Computed values

LDA+U predicts that monoclinic copper nickel oxide (CuNiO2) (C2/m) (120° spin-spiral state) (remark: doubtful) has a total energy relative to the ferromagnetically initialised calculation of 52.18 meV per Ni atom.
DFT (LDA) gives tetragonal nickel oxide (I4/mmm) (↑↑↓ spin order) (remark: doubtful) a total energy relative to the ferromagnetically initialised calculation of -58.73 meV per Ni atom.